[r2SCAN+rVV10//rev-vdW-DF2] dissociation of adsorbed HCOOH into adsorbed COOH and H on Cl-precovered Mo(321) (7.2 Cl atoms per nm²), 1.11 nm² cell (remark: not checked against measurements; the layer rearranges into a higher form than its reference, and a lower one may exist): reaction energy (each species adsorbed separately) = -0.56 eV
[r2SCAN] Pca2₁ ZrO₂ with 3.12% La on cation sites and 1.56% H on anion sites, stress-free, one quasi-random Zr31LaO63H cell, lowest unconstrained path found for polarization reversal in 32 formula units (remark: not checked against measurements; its saddle is one of uniform reversal): switching barrier = 41.1 meV per formula unit
[LDA] anatase TiO2 with 1 W for Ti and 2 N for O in 16 formula units, lowest arrangement found, stress-free, space group Pm, the ideal anatase cell's axes a ≤ b (remark: not checked against measurements; includes local shifts around the defects): mean polar displacement of Ti along a = 0.000 Å, mean polar displacement of Ti along b = 0.000 Å, mean polar displacement of Ti along c = 0.002 Å, ionic polarization from formal charges = 4.1 μC/cm²
[HSE06 ΔSCF on r2SCAN+rVV10 geometries] OH-terminated m-ZrO₂(1̄11) (4.5 bridging OH nm⁻²), Br atom (in Br3Zr; bonded to Zr, and to Zr of the surface) of the adsorbed product of the step O-H* + ZrBr4 → O-ZrBr3* + HBr, coverage 0.75 per nm² (remark: not checked against measurements; the product may have lower forms): core-level Br 3d5/2 binding-energy shift (relative to Br bonded to Zr in gaseous ZrBr4) = -2.95 eV
[harmonic transition-state theory on optB88-vdW//rev-vdW-DF2] reaction NH₂* → NH* + H* on Ru(101̄5) precovered with 8.9 NH per nm², 1.35 nm² cell (remark: the same calculation in rev-vdW-DF2 missed its lab check on clean surfaces' barriers): log10 of the forward rate constant in s⁻¹ (200 °C) = -1.5, log10 of the forward rate constant in s⁻¹ (300 °C) = 1.2, log10 of the forward rate constant in s⁻¹ (400 °C) = 3.1
[LAK on r2SCAN geometries] amorphous indium-gallium oxide (1:2 In:Ga), O atom (bonded to 2 In and 2 Ga; 2.64 Å from the defect) at an O vacancy (charge +2; the missing O was bonded to 3 In and 1 Ga; nearest metals In at 2.3 Å, In at 2.3 Å, Ga at 2.5 Å, In at 2.9 Å and Ga at 3.6 Å) (remark: such values missed their lab check; a learned potential made the glass; includes a lasting rearrangement of the glass): quadrupole coupling C_Q of ¹⁷O = 0.80 MHz
[ωB97M-V/SMD//B3LYP-D4 with no outer waters] aqueous conversion of [TaO(C5H7O2)2(OH)] (distorted octahedral, singlet, ligand bound by 4 carbonyl O) to [Ta(C5H7O2)2(OH)3] (capped octahedral, singlet, ligand bound by 4 carbonyl O), balanced by liquid water; ligand, in any protonation state: acetylacetonate (remark: not checked against measurements): standard Gibbs energy change at 25 °C = 22.2 kJ/mol
[HSE06] m-HfO₂, complex formed by a substitutional carbon impurity at the oxygen site and a substitutional scandium impurity at the hafnium site (C(O)–Sc(Hf)), charge 0, spin 1/2, on the O site with 3 Hf at a mean 2.08 Å, about C1 symmetry, nucleus: Hf with 6 O at 2.01 to 2.29 Å and 1 C at 2.49 Å, 2.49 Å from the atom with the most spin (remark: the isotropic part lacks core polarization): principal ¹⁷⁷Hf hyperfine value (smallest in size) = 75.4 MHz, principal ¹⁷⁷Hf hyperfine value (middle in size) = 75.5 MHz, principal ¹⁷⁷Hf hyperfine value (largest in size) = 96.0 MHz
[HSE06] rutile TiO₂, substitutional palladium impurity at the titanium site (Pd(Ti)), charge -1, spin 1/2, about D2h symmetry, nucleus: Ti with 6 O at 1.88 to 2.01 Å, 2.91 Å from the atom with the most spin, mean of 2 alike (remark: hardly checked against measurements for such a metal): isotropic ⁴⁷Ti hyperfine coupling a = 1.09 MHz, axial ⁴⁷Ti hyperfine coupling b (A∥ = a + 2b) = 0.32 MHz
[HSE06-D3(BJ)//r2SCAN+rVV10] Si(100) p(2×2) with buckled dimers and no adsorbates, reaction SiH3(NiPr2) → SiH3* + NiPr2* (dissociative adsorption), 1.18 nm² cell (remark: not checked against measurements; the path was followed in a higher electronic state): reaction energy (from the separated reactants to the product) = -2.47 eV
[r2SCAN on HSE06 geometries] 4H-SiC, complex formed by a carbon antisite on the silicon site and a substitutional magnesium impurity at the silicon site (C(Si)–Mg(Si)), 4H polytype, charge +1, spin 3/2, on the hexagonal site of Si and the quasi-cubic site of Si, about Cs symmetry (remark: such values missed their lab check; not corrected for spin contamination; values under 150 MHz may be the supercell's): zero-field splitting D (spin-spin part only) = 572 MHz, size of the zero-field splitting E (spin-spin part only) = 81 MHz
[optB88-vdW//rev-vdW-DF2] adlayer of CuCp on Al/Cu-terminated θ-CuAl2(101), 1.41 nm² cell (remark: not checked against measurements; at best metastable in rev-vdW-DF2; lies above a mixture of thinner and denser layers in rev-vdW-DF2): mean formation energy per adsorbate (2.1 per nm², against Cu(s), CH4(g) and H2(g)) = 5.26 eV
[PBEsol] polar orthorhombic (Pca21) HfO2 with Ce on 12.5% of the cation sites, (001) film at +2% biaxial strain, one quasi-random Hf28Ce4O64 cell, uniform polarization reversal with oxygen crossing the cation planes, through Pbcm (remark: not checked against measurements): switching barrier = 167.8 meV per formula unit, energy of the reversed state relative to the start, with the dopants left in place = -0.3 meV per formula unit, spontaneous polarization (half the charge switched along c) = 73.4 μC/cm²
[optB88-vdW//rev-vdW-DF2] elementary step CH₃CH* → CH₃* + CH* over Al/Cu-terminated η2-CuAl(001) with lattice axes ordered b < c < a (remark: the same calculation in rev-vdW-DF2 missed its lab check): activation barrier from the adsorbed reactant = 2.14 eV
[harmonic transition-state theory on r2SCAN+rVV10//rev-vdW-DF2] splitting of surface-bound HI into hydrogen and iodine adatoms on the (111) face of iridium already carrying 7.8 CO per square nanometer, 1.03 nm² cell (remark: the same calculation in rev-vdW-DF2 missed its lab check on clean surfaces' barriers; the layer rearranges into a higher form than its reference, and a lower one may exist; any barrier to entering the layer is left out; the saddle is mainly another motion than the bond's breaking): log10 of the reaction probability per collision from the gas (300 °C, if the layer doesn't block it) = 0.0
[r2SCAN on HSE06 geometries] rutile GeO₂, substitutional mercury impurity at the germanium site (Hg(Ge)), charge 0, spin 1, about D2h symmetry, nucleus: Ge with 6 O at 1.87 to 1.89 Å, 3.47 Å from the atom with the most spin, mean of 4 alike: quadrupole coupling eQVzz/h of ⁷³Ge = 12.8 MHz, net spin on the atom (in its Voronoi cell) = -0.001 electrons